Task: estimate the r2SCAN+rVV10 result for KTiPSe5 (space group C2/m).
Answer: heat of formation -0.9 eV per atom

Task: estimate the r²SCAN result for the (211) face of TaIr (space group Pm-3m).
Answer: γ_surf 0.6 J/m^2

Task: estimate the r2SCAN+rVV10 result for PtPoO4 (space group C2/c).
Answer: volume per atom 12 Å³ per atom

Q: What does r²SCAN give for LuSbO4 (space group C2/c)?
A: The shear modulus is 86 GPa.

Q: What does HSE06 give for 15R-Al4SiO2N4?
A: The calculated band-gap energy is 3.6 eV.

Task: estimate the r2SCAN+rVV10 result for NaNbTe2 (space group P63/mmc).
Answer: net spin moment 0.0 μB/atom

Task: estimate the evGW0 result for SrCaSi (space group Pnma).
Answer: calculated band-gap energy 1.1 eV

Task: estimate the r2SCAN+U result for KMnCl3 (space group P4/mbm).
Answer: heat of formation -1.9 eV per atom
Experiment gives KMnCl3 (phase not stated) a formation enthalpy of -223.4 kcal/mol (298 K, solution calorimetry).

Q: What does r²SCAN give for Mn3Rh (space group I4/mmm)?
A: The volume per atom is 14 Å³ per atom.

Q: What does r²SCAN give for CsNb2O4 (space group Pmc21)?
A: The net spin moment is 0.1 μB/atom.

Task: estimate the HSE06 result for Cs2LuAlO4 (space group I-4).
Answer: calculated band-gap energy 5.0 eV

Task: estimate the r²SCAN result for YNb4N5 (space group R-3m).
Answer: net spin moment 0.0 μB/atom

Task: estimate the r²SCAN result for Li2RhF7 (space group C2/c).
Answer: highest magnetic moment on any atom 0.98 Bohr magnetons, saturation magnetisation μ_0M_s 0.00 T and energy change from FM to the most stable non-FM ordering -2 meV per magnetic atom

Task: estimate the r²SCAN result for Na2CuF6 (space group P42/mnm).
Answer: volume per atom 13 Å³ per atom

Q: What does HSE06 give for Mg3I2Cl4 (space group C2/m)?
A: The calculated smallest direct band-gap energy Eg,dir is 5.62 eV.

Task: estimate the r²SCAN result for Co2AlSi2 (space group P-3m1).
Answer: theoretical density 5.53 g/cm3, E_hull (compound itself excluded from the hull) 15 meV atom⁻¹, E_coh per atom 4.94 eV per atom and Fermi-level density of states 0.26 per eV per atom